Simulation summary

Task: estimate the r²SCAN+rVV10 result for MgGe2Se5 [C2/m].
Answer: ΔHf -0.5 eV/atom

Task: estimate the r2SCAN meta-GGA result for Ba2Y2S5 [C2/m].
Answer: ΔHf -2.4 eV/atom

Task: estimate the r²SCAN+rVV10 result for CuSn2Bi3 [P3].
Answer: ΔHf 0.0 eV/atom

Q: What does r2SCAN meta-GGA give for SrMg4O5 [P2_1/m]?
A: The ΔHf is -2.9 eV/atom.

Task: estimate the r2SCAN meta-GGA result for Sc2TiAl [Pbcm].
Answer: ΔHf -0.3 eV/atom

Q: What does r²SCAN+U give for NiPd2O3 [C2/m]?
A: The ΔHf is -0.7 eV/atom.

Task: estimate the r²SCAN+rVV10 result for Ga2SnO3 [P2/m].
Answer: ΔHf -1.7 eV/atom

Task: estimate the r2SCAN meta-GGA result for Ta5C3 [C2/m].
Answer: ΔHf -0.6 eV/atom

Task: estimate the r2SCAN meta-GGA result for Cu5Si3 [P-3].
Answer: ΔHf 0.0 eV/atom

Q: What does r2SCAN meta-GGA give for MAX-phase Mn2GaC?
A: The ΔHf is -0.2 eV/atom.

Q: What does r²SCAN+rVV10 give for Nb2MoTe4 [P6_3/m]?
A: The ΔHf is -0.4 eV/atom.

Task: estimate the HSE06 hybrid DFT result for Na2TeO3 [P21/c].
Answer: ΔHf -1.5 eV/atom
In the lab, it shows a formation enthalpy of -1003 kJ/mol, or -1.733 eV/atom.

Q: What does r²SCAN+rVV10 give for Al(NO3)2F [C2/c]?
A: The ΔHf is -1.2 eV/atom.

Q: What does r²SCAN+rVV10 give for In2GeS5 [Pmmn]?
A: The ΔHf is -0.6 eV/atom.

Q: What does r2SCAN meta-GGA give for NaNiO2 [C2/c]?
A: The ΔHf is -1.4 eV/atom.

Q: What does r²SCAN+rVV10 give for In2Sn2O5 [P2/c]?
A: The ΔHf is -1.6 eV/atom.

Q: What does r²SCAN+rVV10 give for Ag2CoGe2Te5 [Pca2_1]?
A: The ΔHf is -0.1 eV/atom.

Task: estimate the r²SCAN+U+rVV10 result for CoSbO3 [Pbcm].
Answer: ΔHf -1.5 eV/atom

Q: What does r2SCAN meta-GGA give for Pd7In5 [C2/m]?
A: The ΔHf is -0.6 eV/atom.

Q: What does r²SCAN+U give for Cu5O4 [P-1]?
A: The ΔHf is -0.7 eV/atom.

Task: estimate the r2SCAN meta-GGA result for LaBiFe2O6 [Pmn2_1].
Answer: ΔHf -2.1 eV/atom

Q: What does r2SCAN meta-GGA give for TaOsIr [Pnma]?
A: The ΔHf is -0.5 eV/atom.

Task: estimate the HSE06 hybrid DFT result for Ba2ReO4 [I4/mmm].
Answer: ΔHf -2.3 eV/atom

Q: What does r2SCAN meta-GGA give for Nb8Tc2O25 [I-4]?
A: The ΔHf is -2.6 eV/atom.